Calculated properties

With r2SCAN+rVV10, we obtain for an A15 Ti<sub>3</sub>Ir(321) slab (Pm-3n) a specific surface energy of 2.41 J m⁻².
With DFT-r2SCAN, we obtain for cubic RuTeSe (P2<sub>1</sub>3) a mass density of 8.53 g/cc, an E<sub>hull</sub> (compound itself excluded from the hull) of 16 meV per atom and a cohesive energy of 4.14 eV atom⁻¹.
Calculations on a hexagonal AlHf<sub>4</sub>N<sub>3</sub>(10-12) slab (P6<sub>3</sub>/mmc) with r2SCAN+rVV10 yield a specific surface energy of 2.40 J m⁻².
With r2SCAN+U, we obtain for triclinic TiNbSbO<sub>6</sub> (P-1) (remark: the crystal is unstable) a ΔE for O<sub>2</sub> release of 5.16 eV per molecule.
With DFT-r2SCAN, we obtain for hexagonal ScIr<sub>2</sub> (P6<sub>3</sub>/mmc) (NM calculation) a mass density of 14.39 g/cc, a cohesive energy of 6.94 eV atom⁻¹ and an electronic density of states at the Fermi level N(E<sub>F</sub>) of 0.337 per eV per atom.
With the study of doping limits (r2SCAN+rVV10, against HSE06's band edges), we obtain for orthorhombic CuRhSnS<sub>4</sub> (Imma) an n-type doping limit (E<sub>CBM</sub> − E<sub>F</sub>) of 0.00 eV and a p-type pinning energy relative to the VBM of 0.26 eV.
Calculations on orthorhombic RbPtSi (Cmce) with DFT-r2SCAN yield a mass density of 5.88 g/cc, an E<sub>hull</sub> (compound itself excluded from the hull) of -28 meV per atom, a cohesive energy of 4.27 eV atom⁻¹ and an electronic density of states at the Fermi level N(E<sub>F</sub>) of 0.23 per eV per atom.
With DFT-HSE06, we obtain for tetragonal SrCu<sub>2</sub>O<sub>2</sub> (I4<sub>1</sub>/amd) a net magnetization of 0.00 Bohr magnetons per atom.